Relaxed structures from a DFT study of interstitial Be at the 90° Shockley partial in Si (Fd-3m)

They can include metastable forms and reference structures, such as a clean host or a free molecule. Learned potentials proposed many of the starting structures, and made any amorphous part.

The defect in the dipole's cell (BeSi576, charge -2, net moment 1.2 μB), relaxed in r2SCAN:
577
Lattice="18.8433 -18.9121 -0.0004 21.0148 18.9121 -0.0003 0 0 15.3992" pbc="T T T"
Si 16.462 -12.991 0.033
Si 23.084 -12.991 0.042
Si 18.674 -12.2 0.032
Si 25.256 -12.155 0.04
Si 11.926 -9.855 0.022
Si 7.475 -6.659 0.043
Si 9.704 -5.79 0.041
Si 30.694 3.416 0.002
Si 30.705 5.816 0.016
Si 32.946 6.66 0.033
Si 26.255 9.053 0
Si 28.493 9.854 0.026
Si 15.162 12.192 0.036
Si 21.756 12.21 0.029
Si 17.349 12.992 0.023
Si 23.971 12.998 0.038
Si 21.011 -16.152 0.086
Si 16.557 -15.351 0.067
Si 9.697 -3.373 0.062
Si 31.779 -2.889 0.07
Si 5.072 -2.748 0.095
Si 31.091 -0.649 0.074
Si 38.078 -0.398 0.104
Si 35.875 0.401 0.133
Si 35.365 2.737 0.08
Si 8.649 2.897 0.126
Si 4.343 3.568 0.092
Si 17.263 15.339 0.054
Si 23.876 15.358 0.074
Si 19.443 16.15 0.066
Si 4.745 -0.392 0.239
Si 2.491 0.402 0.165
Si 9.098 0.617 0.517
Si 32.824 0.556 1.164
Si 11.361 0.623 1.44
Si 28.915 -0.524 1.694
Si 15.742 -0.399 1.708
Si 26.425 -3.569 1.849
Si 13.145 -3.478 1.828
Si 19.882 -3.543 1.844
Si 15.441 -2.744 1.829
Si 22.113 -2.735 1.843
Si 22.364 -0.383 1.795
Si 17.998 0.394 1.775
Si 24.607 0.409 1.763
Si 18.284 2.743 1.829
Si 11.777 2.907 1.79
Si 13.991 3.595 1.813
Si 20.518 3.55 1.845
Si 15.287 -9.846 1.922
Si 21.943 -9.842 1.922
Si 28.519 -9.791 1.877
Si 17.517 -9.059 1.916
Si 10.809 -9.033 1.95
Si 24.138 -9.032 1.917
Si 30.734 -6.776 1.881
Si 17.548 -6.696 1.88
Si 24.155 -6.687 1.885
Si 13.079 -5.858 1.879
Si 19.778 -5.902 1.878
Si 26.359 -5.91 1.87
Si 28.638 -2.861 1.852
Si 31.918 2.648 1.9
Si 24.953 2.749 1.851
Si 27.254 3.478 1.859
Si 14.054 5.935 1.852
Si 20.631 5.909 1.876
Si 27.33 5.857 1.895
Si 29.59 6.617 1.949
Si 16.259 6.707 1.872
Si 22.863 6.701 1.886
Si 9.688 6.804 1.868
Si 16.278 9.053 1.908
Si 22.899 9.063 1.918
Si 11.904 9.819 1.878
Si 25.131 9.847 1.929
Si 18.477 9.854 1.916
Si 17.698 -16.145 1.998
Si 19.894 -15.35 2.003
Si 13.086 -13.026 1.965
Si 19.787 -12.994 1.963
Si 15.314 -12.217 1.951
Si 21.984 -12.197 1.961
Si 10.824 -6.627 1.954
Si 6.32 -5.887 1.973
Si 32.901 -5.927 1.959
Si 32.829 -3.579 2.03
Si 6.25 -3.514 2.008
Si 35.001 -2.785 1.978
Si 8.469 -2.648 2.022
Si 34.772 -0.437 2.013
Si 5.442 2.768 2.028
Si 34.162 3.51 1.987
Si 7.57 3.662 2.038
Si 7.509 5.994 1.97
Si 29.606 9.023 1.952
Si 18.441 12.208 1.951
Si 25.109 12.217 1.959
Si 20.641 13 1.959
Si 20.541 15.356 1.995
Si 22.738 16.15 2.007
Si 1.428 -0.4 2.09
Si 39.04 0.408 2.072
Si 5.812 0.42 2.188
Be 30.964 0.171 2.267
Si 8.09 -0.309 2.377
Si 12.38 -0.305 3.433
Si 27.829 0.309 3.621
Si 14.67 0.403 3.61
Si 12.025 -2.648 3.745
Si 19.062 -0.401 3.713
Si 25.595 -0.401 3.704
Si 21.305 0.411 3.729
Si 14.999 2.748 3.731
Si 10.776 3.758 3.74
Si 18.628 -9.849 3.846
Si 25.22 -9.824 3.846
Si 14.158 -9.06 3.843
Si 20.842 -9.054 3.842
Si 27.416 -9.046 3.805
Si 14.189 -6.678 3.808
Si 20.866 -6.697 3.808
Si 27.413 -6.727 3.795
Si 29.631 -6.047 3.795
Si 16.441 -5.908 3.801
Si 23.076 -5.894 3.806
Si 29.63 -3.742 3.784
Si 16.541 -3.545 3.761
Si 23.167 -3.54 3.775
Si 18.797 -2.753 3.767
Si 25.381 -2.754 3.767
Si 28.341 2.632 3.789
Si 21.599 2.76 3.771
Si 17.22 3.54 3.757
Si 23.857 3.551 3.779
Si 17.324 5.897 3.793
Si 23.967 5.912 3.81
Si 10.781 6.064 3.781
Si 13 6.743 3.782
Si 19.539 6.699 3.805
Si 26.221 6.677 3.821
Si 12.999 9.063 3.803
Si 19.571 9.057 3.836
Si 21.787 9.85 3.847
Si 15.192 9.85 3.832
Si 21.011 -16.153 3.936
Si 16.545 -15.358 3.913
Si 16.449 -12.998 3.882
Si 23.083 -12.992 3.892
Si 18.664 -12.209 3.881
Si 25.255 -12.157 3.889
Si 11.919 -9.866 3.872
Si 7.476 -6.66 3.893
Si 9.705 -5.79 3.89
Si 9.698 -3.373 3.911
Si 5.072 -2.75 3.944
Si 35.34 2.759 3.924
Si 30.704 3.297 3.879
Si 4.343 3.567 3.942
Si 30.711 5.744 3.87
Si 32.934 6.644 3.884
Si 26.254 9.056 3.851
Si 28.494 9.853 3.875
Si 15.154 12.189 3.87
Si 21.756 12.209 3.879
Si 17.335 13.004 3.878
Si 23.971 12.997 3.889
Si 17.239 15.356 3.917
Si 23.876 15.357 3.925
Si 19.415 16.163 3.92
Si 31.735 -2.82 3.977
Si 37.916 -0.392 3.979
Si 2.497 0.403 4.017
Si 35.636 0.403 4.02
Si 8.649 2.896 3.975
Si 4.75 -0.393 4.09
Si 31.117 -0.566 4.35
Si 9.1 0.617 4.366
Si 11.363 0.624 5.289
Si 28.954 -0.652 5.405
Si 15.742 -0.399 5.561
Si 17.996 0.394 5.633
Si 24.591 0.413 5.647
Si 11.778 2.908 5.64
Si 28.517 -9.794 5.727
Si 30.729 -6.781 5.727
Si 17.547 -6.697 5.732
Si 24.141 -6.706 5.735
Si 13.079 -5.86 5.728
Si 19.777 -5.904 5.73
Si 26.343 -5.942 5.718
Si 26.384 -3.612 5.696
Si 13.145 -3.478 5.678
Si 19.88 -3.545 5.699
Si 28.587 -2.933 5.686
Si 15.442 -2.744 5.681
Si 22.111 -2.738 5.7
Si 22.354 -0.385 5.665
Si 18.283 2.743 5.681
Si 24.949 2.753 5.705
Si 27.25 3.488 5.714
Si 13.992 3.596 5.663
Si 20.517 3.551 5.698
Si 14.053 5.936 5.703
Si 20.63 5.909 5.727
Si 27.33 5.863 5.745
Si 16.258 6.709 5.72
Si 22.863 6.701 5.739
Si 9.687 6.802 5.718
Si 11.901 9.815 5.727
Si 17.69 -16.147 5.845
Si 13.083 -13.025 5.814
Si 19.782 -12.999 5.812
Si 15.31 -12.217 5.803
Si 21.979 -12.204 5.81
Si 21.936 -9.851 5.772
Si 15.286 -9.847 5.773
Si 17.516 -9.06 5.767
Si 10.809 -9.034 5.799
Si 24.13 -9.046 5.767
Si 10.824 -6.628 5.803
Si 32.905 -5.964 5.804
Si 6.321 -5.888 5.822
Si 34.975 -2.758 5.849
Si 34.166 3.517 5.844
Si 7.509 5.994 5.82
Si 29.596 6.606 5.789
Si 29.609 9.016 5.796
Si 16.277 9.056 5.753
Si 22.899 9.063 5.768
Si 25.131 9.846 5.78
Si 18.476 9.856 5.763
Si 18.438 12.21 5.797
Si 25.109 12.217 5.809
Si 20.637 13.004 5.805
Si 20.534 15.361 5.839
Si 19.888 -15.354 5.85
Si 32.838 -3.63 5.86
Si 6.251 -3.515 5.856
Si 8.47 -2.649 5.871
Si 1.407 -0.401 5.92
Si 39.008 0.405 5.896
Si 31.946 2.646 5.85
Si 5.443 2.768 5.877
Si 7.571 3.662 5.887
Si 22.733 16.151 5.852
Si 34.569 -0.417 5.97
Si 5.818 0.421 6.036
Si 8.094 -0.309 6.226
Si 32.274 0.306 6.156
Si 12.379 -0.305 7.284
Si 28.012 0.299 7.386
Si 25.721 -0.397 7.518
Si 14.667 0.403 7.46
Si 27.416 -6.727 7.646
Si 29.637 -6.049 7.646
Si 29.634 -3.746 7.621
Si 16.541 -3.543 7.614
Si 23.181 -3.53 7.628
Si 18.798 -2.752 7.621
Si 25.4 -2.743 7.615
Si 12.025 -2.648 7.594
Si 19.063 -0.4 7.572
Si 21.308 0.411 7.595
Si 28.384 2.648 7.619
Si 14.997 2.748 7.581
Si 21.6 2.76 7.624
Si 17.217 3.541 7.606
Si 23.86 3.551 7.635
Si 10.776 3.759 7.59
Si 17.323 5.898 7.641
Si 10.78 6.065 7.632
Si 12.999 6.745 7.632
Si 16.452 -12.993 7.733
Si 23.083 -12.992 7.741
Si 18.668 -12.205 7.731
Si 25.255 -12.157 7.739
Si 11.924 -9.857 7.723
Si 18.632 -9.845 7.696
Si 25.221 -9.824 7.696
Si 14.162 -9.054 7.694
Si 20.845 -9.05 7.693
Si 27.418 -9.047 7.656
Si 7.477 -6.662 7.74
Si 14.191 -6.674 7.659
Si 20.872 -6.692 7.66
Si 16.442 -5.906 7.652
Si 23.085 -5.887 7.656
Si 9.705 -5.791 7.739
Si 30.722 3.372 7.747
Si 30.712 5.786 7.734
Si 23.969 5.912 7.662
Si 19.538 6.7 7.654
Si 26.224 6.676 7.675
Si 32.943 6.656 7.736
Si 12.998 9.066 7.654
Si 19.57 9.058 7.684
Si 26.255 9.055 7.702
Si 15.195 9.843 7.683
Si 28.496 9.85 7.721
Si 21.785 9.852 7.695
Si 15.161 12.178 7.722
Si 21.754 12.212 7.724
Si 17.338 13.004 7.726
Si 23.97 12.999 7.736
Si 21.01 -16.153 7.781
Si 16.552 -15.353 7.765
Si 9.698 -3.374 7.76
Si 31.766 -2.875 7.807
Si 5.072 -2.748 7.79
Si 37.944 -0.393 7.826
Si 2.489 0.401 7.848
Si 35.354 2.755 7.773
Si 8.649 2.897 7.825
Si 4.343 3.567 7.79
Si 17.241 15.357 7.765
Si 23.875 15.358 7.77
Si 19.419 16.161 7.77
Si 4.744 -0.392 7.93
Si 35.682 0.397 7.86
Si 31.33 -0.594 8.202
Si 9.102 0.618 8.216
Si 11.362 0.624 9.139
Si 29.091 -0.601 9.23
Si 15.737 -0.398 9.412
Si 26.431 -3.574 9.542
Si 13.144 -3.477 9.528
Si 19.889 -3.54 9.549
Si 28.649 -2.885 9.528
Si 15.44 -2.743 9.531
Si 22.415 -0.384 9.503
Si 17.991 0.397 9.484
Si 24.683 0.4 9.477
Si 18.28 2.746 9.531
Si 11.777 2.908 9.49
Si 13.99 3.597 9.513
Si 20.514 3.553 9.548
Si 15.29 -9.841 9.623
Si 21.945 -9.841 9.622
Si 28.518 -9.792 9.579
Si 17.521 -9.056 9.617
Si 24.14 -9.031 9.617
Si 30.732 -6.775 9.583
Si 17.552 -6.693 9.582
Si 24.16 -6.687 9.584
Si 13.079 -5.857 9.579
Si 19.783 -5.899 9.58
Si 26.366 -5.913 9.568
Si 22.123 -2.733 9.551
Si 24.972 2.748 9.55
Si 27.276 3.471 9.559
Si 14.052 5.937 9.553
Si 20.629 5.911 9.576
Si 27.338 5.854 9.594
Si 29.595 6.625 9.649
Si 16.258 6.706 9.57
Si 22.862 6.703 9.587
Si 9.687 6.803 9.569
Si 16.279 9.05 9.603
Si 29.608 9.029 9.65
Si 22.898 9.065 9.616
Si 11.901 9.819 9.58
Si 25.13 9.849 9.628
Si 18.477 9.854 9.612
Si 18.441 12.208 9.644
Si 17.7 -16.143 9.694
Si 19.896 -15.349 9.699
Si 13.092 -13.02 9.665
Si 19.788 -12.993 9.661
Si 15.318 -12.211 9.654
Si 21.985 -12.196 9.66
Si 10.811 -9.029 9.65
Si 10.824 -6.625 9.654
Si 32.915 -5.974 9.656
Si 6.32 -5.886 9.668
Si 32.855 -3.644 9.714
Si 6.251 -3.514 9.702
Si 34.991 -2.76 9.7
Si 8.47 -2.648 9.718
Si 39.04 0.41 9.736
Si 31.965 2.65 9.7
Si 5.443 2.768 9.725
Si 34.182 3.521 9.692
Si 7.57 3.663 9.737
Si 7.509 5.994 9.67
Si 25.109 12.219 9.656
Si 20.64 13.002 9.654
Si 20.54 15.358 9.687
Si 22.738 16.151 9.7
Si 1.428 -0.399 9.764
Si 34.658 -0.407 9.825
Si 5.817 0.421 9.876
Si 32.389 0.317 10.039
Si 8.093 -0.309 10.071
Si 12.374 -0.304 11.134
Si 28.126 0.28 11.289
Si 14.663 0.404 11.31
Si 12.023 -2.647 11.444
Si 19.077 -0.399 11.41
Si 25.793 -0.39 11.378
Si 21.329 0.41 11.423
Si 14.996 2.749 11.431
Si 10.775 3.757 11.441
Si 18.637 -9.839 11.546
Si 25.227 -9.815 11.546
Si 14.165 -9.05 11.544
Si 20.851 -9.044 11.542
Si 27.423 -9.034 11.506
Si 14.193 -6.67 11.508
Si 20.881 -6.685 11.509
Si 27.426 -6.711 11.497
Si 29.644 -6.021 11.499
Si 16.444 -5.903 11.501
Si 23.095 -5.878 11.505
Si 29.655 -3.71 11.483
Si 16.544 -3.541 11.462
Si 23.202 -3.522 11.475
Si 18.801 -2.749 11.468
Si 25.427 -2.729 11.464
Si 28.405 2.643 11.477
Si 21.605 2.76 11.467
Si 17.216 3.543 11.458
Si 23.865 3.549 11.474
Si 17.322 5.901 11.494
Si 23.969 5.911 11.507
Si 10.78 6.064 11.482
Si 12.998 6.745 11.483
Si 19.538 6.7 11.503
Si 26.223 6.676 11.517
Si 12.999 9.067 11.505
Si 19.571 9.057 11.533
Si 26.254 9.057 11.548
Si 15.199 9.836 11.534
Si 21.787 9.85 11.544
Si 21.015 -16.15 11.631
Si 16.565 -15.347 11.615
Si 16.462 -12.987 11.583
Si 23.087 -12.987 11.591
Si 18.675 -12.199 11.581
Si 25.259 -12.151 11.589
Si 11.928 -9.854 11.573
Si 7.474 -6.653 11.59
Si 9.704 -5.788 11.59
Si 9.696 -3.372 11.611
Si 31.794 -2.853 11.646
Si 5.075 -2.75 11.639
Si 35.372 2.759 11.623
Si 30.736 3.375 11.593
Si 4.346 3.571 11.64
Si 30.72 5.792 11.581
Si 32.951 6.66 11.587
Si 28.491 9.862 11.57
Si 15.169 12.168 11.572
Si 21.757 12.209 11.573
Si 17.345 12.997 11.575
Si 23.973 12.997 11.585
Si 17.253 15.348 11.613
Si 23.88 15.357 11.618
Si 19.431 16.157 11.618
Si 38.001 -0.391 11.67
Si 2.511 0.406 11.691
Si 35.765 0.41 11.7
Si 8.648 2.896 11.675
Si 4.758 -0.392 11.776
Si 31.428 -0.563 12.048
Si 9.095 0.616 12.066
Si 11.357 0.623 12.991
Si 29.186 -0.573 13.217
Si 15.741 -0.397 13.257
Si 22.412 -0.382 13.342
Si 17.996 0.396 13.323
Si 24.676 0.403 13.306
Si 11.776 2.907 13.341
Si 28.519 -9.789 13.428
Si 30.731 -6.766 13.434
Si 17.554 -6.691 13.43
Si 24.166 -6.679 13.435
Si 13.08 -5.856 13.428
Si 19.785 -5.897 13.428
Si 26.372 -5.9 13.419
Si 26.446 -3.556 13.398
Si 13.144 -3.476 13.377
Si 19.893 -3.538 13.395
Si 28.667 -2.859 13.4
Si 15.441 -2.742 13.379
Si 22.128 -2.73 13.394
Si 18.284 2.745 13.378
Si 24.966 2.75 13.393
Si 27.265 3.48 13.396
Si 13.99 3.596 13.363
Si 20.518 3.552 13.393
Si 14.053 5.936 13.403
Si 20.63 5.91 13.425
Si 27.334 5.861 13.437
Si 16.257 6.71 13.424
Si 22.863 6.701 13.435
Si 9.687 6.805 13.418
Si 11.901 9.826 13.429
Si 17.707 -16.14 13.547
Si 13.102 -13.017 13.515
Si 19.792 -12.989 13.512
Si 15.324 -12.207 13.503
Si 21.989 -12.192 13.51
Si 15.294 -9.838 13.473
Si 21.948 -9.837 13.472
Si 17.524 -9.053 13.466
Si 10.811 -9.027 13.499
Si 24.144 -9.025 13.467
Si 10.824 -6.623 13.503
Si 32.921 -5.976 13.501
Si 6.319 -5.886 13.522
Si 32.869 -3.65 13.548
Si 35.007 -2.764 13.543
Si 31.975 2.68 13.547
Si 34.197 3.525 13.545
Si 7.509 5.995 13.52
Si 29.588 6.641 13.485
Si 29.604 9.039 13.493
Si 16.278 9.056 13.461
Si 22.899 9.064 13.467
Si 25.131 9.847 13.478
Si 18.479 9.85 13.463
Si 18.446 12.202 13.494
Si 25.108 12.218 13.508
Si 20.645 12.997 13.503
Si 20.549 15.351 13.535
Si 22.744 16.15 13.549
Si 19.901 -15.345 13.551
Si 6.249 -3.514 13.556
Si 8.468 -2.648 13.571
Si 1.461 -0.397 13.608
Si 39.093 0.419 13.574
Si 5.441 2.769 13.576
Si 7.57 3.663 13.587
Si 34.763 -0.402 13.651
Si 5.809 0.42 13.735
Si 8.088 -0.309 13.926
Si 32.537 0.384 13.899
Si 12.378 -0.305 14.983
Si 28.003 0.317 15.117
Si 25.715 -0.38 15.24
Si 14.668 0.402 15.158
Si 27.413 -6.723 15.347
Si 16.443 -5.904 15.35
Si 29.639 -3.736 15.342
Si 16.543 -3.542 15.31
Si 23.194 -3.524 15.324
Si 18.799 -2.751 15.313
Si 25.414 -2.727 15.315
Si 12.024 -2.647 15.295
Si 19.069 -0.4 15.254
Si 21.317 0.41 15.262
Si 14.998 2.747 15.28
Si 28.368 2.664 15.323
Si 21.603 2.76 15.316
Si 17.219 3.54 15.306
Si 23.863 3.547 15.323
Si 10.775 3.759 15.29
Si 17.324 5.897 15.343
Si 10.781 6.065 15.331
Si 12.999 6.746 15.331
Si 18.636 -9.841 15.396
Si 25.222 -9.821 15.396
Si 14.163 -9.051 15.393
Si 20.85 -9.045 15.392
Si 27.417 -9.043 15.356
Si 14.192 -6.671 15.357
Si 20.878 -6.687 15.358
Si 29.629 -6.041 15.356
Si 23.091 -5.88 15.354
Si 23.969 5.909 15.357
Si 19.539 6.7 15.354
Si 26.223 6.673 15.369
Si 13 9.068 15.353
Si 19.571 9.058 15.386
Si 15.194 9.853 15.391
Si 21.787 9.851 15.396
